Computed values

We ran EV93 on AuCuIn₄ (space group No. 123) and found that its density of electronic states g(E) within roughly 0.2 eV on either side of the Fermi level is 0.340 states/eV per atom.
We ran SevenNet-l3i5 (machine-learned potential) on V₂CGe (space group No. 160) and found that its lowest optical phonon frequency at Γ (imaginary shown as negative) is 97.51 1/cm.
We ran r²SCAN+SOC on NbTi₂Si₂C₅ (space group No. 156) and found that its density of electronic states g(E) within roughly 0.4 eV on either side of the Fermi level is 0.310 states/eV per atom.
We ran DFT-r2SCAN on the point defect Vac_{Pd}⁰ (site 1 of 5) in Y₃VPd₁₂ (space group No. 123) (32-atom cell) and found that its average outward relaxation of the first-neighbor shell around the defect is -0.011 Å and its maximum atomic displacement in the host lattice is 0.030 Å.
We ran DFT-r2SCAN on a LuZn₂(110) slab (space group No. 74) (5.5 Å film) and found that its electron work function is 3.55 eV.
When BeSiSb₂ (space group No. 122) is calculated with TASK, the hole eff. mass (directional harmonic avg.) is 0.167 m0.
We ran SCAN+rVV10 on CeAgPb (space group No. 186) and found that its density of electronic states g(E) within roughly 0.2 eV on either side of the Fermi level is 0.231 states/eV per atom, its degree of spin polarisation around EF is 55.06 % and its highest spin moment of any atom is 0.992 μ_B.
When Ba₃SiS₃O₂ (space group No. 35) is calculated with PBEsol+D4, the one-third of the trace of the high-frequency dielectric tensor is 4.564 and the long-wavelength index of refraction (isotropic average) is 2.136.